## W in No. 229, substitutional Y on the W site at the 1/2⟨111⟩ screw dislocation, dislocation with b = 1/2⟨111⟩ lying along ⟨111⟩, defect–image distance 8.2 Å along the line
PBEsol results
nearest-neighbor distance of Y at the dislocation core: 2.76 angstrom
q_Löwdin(Y) at the dislocation core: -0.42 e
separation between the most favourable binding site and the centre of the dislocation core: 1.4 angstrom
excess Voronoi volume of its most stable site in the clean dislocation core: 3.4 %

## added Y atom in a-Si<sub>4</sub>O<sub>5</sub>N<sub>2</sub>, charge state +2, averaged over the lowest-energy site in each cell
r2SCAN results
remark: this method missed its lab check; a learned potential made the glass
d<sub>NN</sub> of Y: 2.13 angstrom

## Mo in No. 229, yttrium on the molybdenum site at a pure edge dislocation with Burgers vector along ⟨100⟩, b = ⟨100⟩, line direction ⟨011⟩, slip plane (011), defect spacing of 8.9 Å along the line
PBEsol results
nearest-neighbor distance of Y in the bulk: 2.79 angstrom
net charge on the yttrium atom from Löwdin population analysis, in the bulk: -0.48 e

## an extra Y atom in amorphous SiO2, charge +1, mean over cells' lowest sites
r2SCAN results
remark: this method missed its lab check; a learned potential made the glass
d<sub>NN</sub> of Y: 2.02 angstrom

## Ru in P63/mmc, Y on Ru's site at the basal ⟨a⟩ edge dislocation, Burgers vector 1/3⟨11-20⟩, line along ⟨1-100⟩, glide plane (0001), one defect per 9.3 Å of line
PBEsol results
nearest-neighbor distance of Y at the dislocation core: 2.62 angstrom
q_Löwdin(Y) at the dislocation core: -0.11 e
separation between the most favourable binding site and the centre of the dislocation core: 1.8 angstrom
excess Voronoi volume of its most stable site in the clean dislocation core: 8.9 %

## an extra Y atom in hydrogenated amorphous silicon carbonitride (SiCN:H) with 39% H, charge 0, mean over cells' lowest sites
r2SCAN results
remark: this method missed its lab check; the glass is a bond-switching model
d<sub>NN</sub> of Y: 2.14 angstrom